DFT results

Compound & Space group & Case & Method & Lowest optical-branch frequency at the BZ center (negative for an imaginary mode) [cm-1] \\
\hline
AlNbO$_{4}$ & Pnc2, orthorhombic & - & r²SCAN & 147.8 \\
GeSi5 & P3m1 & at 3 GPa & Tersoff (force field) & 116.0 \\
1T-HfS$_{2}$ & - & biaxially strained by -1.5% in the (0001) plane & PBE+D3(BJ) & 158.5 \\
BIn$_{3}$N$_{4}$ & P3m1, trigonal & - & GGA-PBEsol & -283.4 \\